DFT results

At the HSE06 level, BaMg$_2$Si$_2$O$_7$ (C2/c, monoclinic) shows a Λ$_{50}$ at room temperature (phonon BTE, HSE06) of 6.3 nm and a relative contribution of four-phonon processes to the scattering of heat-carrying modes at room temperature, from the Boltzmann transport equation with HSE06 of 20.2 %.

At the HSE06 level, CoTi$_2$O$_2$(PO$_4$)$_2$ (P2$_1$/c, monoclinic) shows a Λ$_{50}$ at room temperature (phonon BTE, HSE06) of 20.8 nm and a relative contribution of four-phonon processes to the scattering of heat-carrying modes at room temperature, from the Boltzmann transport equation with HSE06 of 8.1 %.

According to HSE06, SrAlGeF (P4/nmm, tetragonal) has a Λ$_{50}$ at room temperature (phonon BTE, HSE06) of 13.0 nm and a relative contribution of four-phonon processes to the scattering of heat-carrying modes at room temperature, from the Boltzmann transport equation with HSE06 of 8.4 %.

According to HSE06, Gd$_3$YO$_6$ (R-3, rhombohedral) has a Λ$_{50}$ at room temperature (phonon BTE, HSE06) of 105.5 nm and a relative contribution of four-phonon processes to the scattering of heat-carrying modes at room temperature, from the Boltzmann transport equation with HSE06 of 2.6 %.

According to HSE06, Y$_2$W$_2$O$_9$ (P2$_1$/c, monoclinic) has a Λ$_{50}$ at room temperature (phonon BTE, HSE06) of 20.4 nm and a relative contribution of four-phonon processes to the scattering of heat-carrying modes at room temperature, from the Boltzmann transport equation with HSE06 of 4.0 %.

According to HSE06, CrSnSbO$_6$ (P4$_2$nm, tetragonal) has a Λ$_{50}$ at room temperature (phonon BTE, HSE06) of 132.9 nm and a relative contribution of four-phonon processes to the scattering of heat-carrying modes at room temperature, from the Boltzmann transport equation with HSE06 of 2.4 %.

At the HSE06 level, Ba$_3$Nb$_4$O$_{12}$ (Im-3m, cubic) shows a Λ$_{50}$ at room temperature (phonon BTE, HSE06) of 29.5 nm and a relative contribution of four-phonon processes to the scattering of heat-carrying modes at room temperature, from the Boltzmann transport equation with HSE06 of 4.2 %.

According to HSE06, CuAs$_2$O$_6$ (C2/m, monoclinic) has a Λ$_{50}$ at room temperature (phonon BTE, HSE06) of 44.2 nm and a relative contribution of four-phonon processes to the scattering of heat-carrying modes at room temperature, from the Boltzmann transport equation with HSE06 of 11.0 %.

At the HSE06 level, SnV$_3$O$_9$ (Cc, monoclinic) shows a Λ$_{50}$ at room temperature (phonon BTE, HSE06) of 3.4 nm and a relative contribution of four-phonon processes to the scattering of heat-carrying modes at room temperature, from the Boltzmann transport equation with HSE06 of 45.9 %.

At the HSE06 level, Sc$_3$AsTe$_3$ (P2$_1$/m, monoclinic) shows a Λ$_{50}$ at room temperature (phonon BTE, HSE06) of 36.4 nm and a relative contribution of four-phonon processes to the scattering of heat-carrying modes at room temperature, from the Boltzmann transport equation with HSE06 of 5.3 %.

According to HSE06, Gd$_2$HgO$_4$ (C2/m, monoclinic) has a Λ$_{50}$ at room temperature (phonon BTE, HSE06) of 51.5 nm and a relative contribution of four-phonon processes to the scattering of heat-carrying modes at room temperature, from the Boltzmann transport equation with HSE06 of 6.8 %.

According to HSE06, Hf$_2$InN (P6$_3$/mmc, hexagonal) has a Λ$_{50}$ at room temperature (phonon BTE, HSE06) of 43.6 nm and a relative contribution of four-phonon processes to the scattering of heat-carrying modes at room temperature, from the Boltzmann transport equation with HSE06 of 13.7 %.

At the HSE06 level, Cd(VO)$_2$(PO$_4$)$_2$ (Fdd2, orthorhombic) shows a Λ$_{50}$ at room temperature (phonon BTE, HSE06) of 1.4 nm, a relative contribution of four-phonon processes to the scattering of heat-carrying modes at room temperature, from the Boltzmann transport equation with HSE06 of 20.8 % and a fraction of bulk lattice thermal conductivity retained at a grain size of 50 nm at room temperature (HSE06) of 93.3 %.

At the HSE06 level, pyrophanite (MnTiO3) (R-3) shows a Λ$_{50}$ at room temperature (phonon BTE, HSE06) of 38.9 nm and a relative contribution of four-phonon processes to the scattering of heat-carrying modes at room temperature, from the Boltzmann transport equation with HSE06 of 7.8 %.

According to HSE06, GdMoO$_4$Cl (C2/m, monoclinic) has a Λ$_{50}$ at room temperature (phonon BTE, HSE06) of 12.9 nm and a relative contribution of four-phonon processes to the scattering of heat-carrying modes at room temperature, from the Boltzmann transport equation with HSE06 of 19.4 %.

According to HSE06, MoO(PO$_4$) (Cc, monoclinic) has a Λ$_{50}$ at room temperature (phonon BTE, HSE06) of 28.8 nm and a relative contribution of four-phonon processes to the scattering of heat-carrying modes at room temperature, from the Boltzmann transport equation with HSE06 of 19.5 %.

According to HSE06, BeZnGe$_2$Sb$_4$ (I-42m, tetragonal) has a Λ$_{50}$ at room temperature (phonon BTE, HSE06) of 541.1 nm and a relative contribution of four-phonon processes to the scattering of heat-carrying modes at room temperature, from the Boltzmann transport equation with HSE06 of 11.0 %.

At the HSE06 level, KGd2CuS4 (Cmcm) shows a Λ$_{50}$ at room temperature (phonon BTE, HSE06) of 33.4 nm and a relative contribution of four-phonon processes to the scattering of heat-carrying modes at room temperature, from the Boltzmann transport equation with HSE06 of 14.2 %.

At the HSE06 level, In3GeO6 (Cmc21) shows a Λ$_{50}$ at room temperature (phonon BTE, HSE06) of 24.2 nm, a relative contribution of four-phonon processes to the scattering of heat-carrying modes at room temperature, from the Boltzmann transport equation with HSE06 of 5.0 % and a κ$_L$ enhancement of the isotopically pure crystal over natural abundance at room temperature in HSE06 of 0.1 %.

According to HSE06, Au$_3$SnP$_7$ (P2$_1$/m, monoclinic) has a Λ$_{50}$ at room temperature (phonon BTE, HSE06) of 45.9 nm and a relative contribution of four-phonon processes to the scattering of heat-carrying modes at room temperature, from the Boltzmann transport equation with HSE06 of 11.3 %.

According to HSE06, Sc$_2$InN (P6$_3$/mmc, hexagonal) has a Λ$_{50}$ at room temperature (phonon BTE, HSE06) of 28.1 nm and a relative contribution of four-phonon processes to the scattering of heat-carrying modes at room temperature, from the Boltzmann transport equation with HSE06 of 9.6 %.

According to HSE06, Cu$_2$CoSiO$_5$ (C2/m, monoclinic) has a Λ$_{50}$ at room temperature (phonon BTE, HSE06) of 33.7 nm and a relative contribution of four-phonon processes to the scattering of heat-carrying modes at room temperature, from the Boltzmann transport equation with HSE06 of 19.2 %.

According to HSE06, Cu2InSe3 (Cc) has a Λ$_{50}$ at room temperature (phonon BTE, HSE06) of 95.7 nm and a relative contribution of four-phonon processes to the scattering of heat-carrying modes at room temperature, from the Boltzmann transport equation with HSE06 of 16.5 %.

At the HSE06 level, tetragonal NbHfO4 (I41md, No. 109) shows a Λ$_{50}$ at room temperature (phonon BTE, HSE06) of 36.8 nm and a relative contribution of four-phonon processes to the scattering of heat-carrying modes at room temperature, from the Boltzmann transport equation with HSE06 of 6.5 %.